Calculations on CeSe2Br2 (C2/m) with r²SCAN+rVV10 yield a barycentre of the filled part of the Br 4p band referenced to the valence band edge Ev of -2.54 eV.
With r2SCAN, we obtain for La2Fe2Si2N (C2/m) a density of states at the Fermi level of 0.38 per eV per atom.